First-principles data

When W(Ta) in O5Ta2 (space group Cm) (site 2a at 0.48 0 0.45) is calculated with r2SCAN with HSE06 band edges, the zero-phonon line for hole capture in charge state 0 is 3.74 eV.
When Cu2Se2SiTe2Zn (space group Fmm2) is calculated with DFT (r2SCAN), the root-mean-square displacement of selenium atoms along a at 298 K is 0.095 Å, the root mean square displacement (RMSD) of Se along the crystallographic b axis at 298 K is 0.100 Å and the u_rms of Se along c at 298 K is 0.096 Å.
We ran DFT (r2SCAN) on Ta2Fe3Pt4 (space group C2/m) and found that its Vzz(Ta) is 4.25 ×10²¹ V/m², its electric field gradient asymmetry η at the tantalum nucleus is 0.05, its magnitude of CQ(Ta) is 326 MHz and its highest ν_NQR(Ta) is 69.9 MHz.
We ran hybrid DFT (HSE06) on AgBaCeS2Se (space group Cmcm) and found that its computed VBM–CBM gap is 2.5 eV.
When AgAuTeSe3 (space group P21/m) is calculated with r2SCAN with spin–orbit coupling (remark: The undoped crystal's own electrons and holes change the coefficient by 10 μV/K or more up to 10¹⁹ per cm³ at 300 K, up to 10²⁰ at 600 K and up to 10²⁰ at 900 K, and the second set's often at heavier doping and lower temperature too. Those values hang on the overlap, and on giving electrons and holes the same relaxation time. r2SCAN can close a real gap. HSE06 gives these bands a gap of 0.28 eV), the Seebeck coefficient S of the undoped material at 600 K is 10 μV/K and the Seebeck coefficient S of the undoped material at 900 K is -1 μV/K.
When V(Si) in diamond cubic Si is calculated with DD-RSH-CAM (remark: In silicon the first supercell misses the pairing of the vacancy's bonds. The larger one starts from its structures, and may miss that too, so +1 can come out stable, which it isn't), the acceptor ionization energy (0/−1) is 0.78 eV and the (0/−1) defect level below the bottom of the conduction band is 0.31 eV.
We ran DFT (r2SCAN) on Ba3InZn (space group P21/c) and found that its magnitude of CQ(In) is 107 MHz and its highest ν_NQR(In) is 16.3 MHz.
When Cu2In2PdPtZr2 (space group P-4m2) is calculated with DFT (r2SCAN), the Vzz(Pt) is -0.89 ×10²¹ V/m² and the electric field gradient asymmetry η at the platinum nucleus is 0.00.